Simulation summary

We ran r²SCAN on YMgScZrO$_6$ (R3) and found that its calculated lowest direct bandgap is 5.22 eV.

When the Ni-Cd-Pb compound Ni$_2$CdPb (Fm$\bar{3}$m) is calculated with r²SCAN+rVV10, the enthalpy of formation is 0.18 eV per atom.

When titanium aluminum antimonide (Ti$_6$AlSb) (Pm$\bar{3}$) is calculated with GGA-PBEsol, the mass density is 5.42 g/cm^3, the decomposition energy (negative if stable) is 31 meV/atom and the DOS at the Fermi level is 1.54 per eV per atom.

We ran r²SCAN on Zn$_3$Be$_3$Se$_4$S$_2$ (Cm) and found that its atomic volume is 18.8 A^3/atom.

When Nb$_9$O$_{21}$(AsO$_4$) (I$\bar{4}$) is calculated with HSE, the calculated lowest direct bandgap is 3.84 eV.

When ScTiSbO6 (Pnc2) is calculated with r²SCAN+rVV10, the mass density is 5.19 g/cm^3, the decomposition energy (negative if stable) is 10 meV/atom and the E$_{coh}$ is 6.09 eV per atom.

When Cu3NiO4 (P-1) is calculated with r²SCAN+U, the enthalpy of formation is -0.91 eV per atom.

When the (100) surface of YCo2NiZn2 (Cmmm) is calculated with r²SCAN, the electron work function is 4.01 eV.